With DFT (r2SCAN), we obtain for Ag substituting for Pd in A15 V3Pd (Pm-3n) (1 in 8) a cell parameter a of 4.788 Å, a mean dopant–neighbour distance over the 12 closest atoms of 2.701 Å and a per-atom volume change ΔV/V0 of 0.471 %.

Calculations on manganese substituting for silicon in magnesium orthosilicate (Mg2SiO4) (Fd-3m) (1 of 8 replaced) with DFT (r2SCAN) yield a cell parameter a of 8.092 Å, a mean dopant–neighbour distance over the 4 closest atoms of 1.798 Å and a per-atom volume change ΔV/V0 of 1.153 %.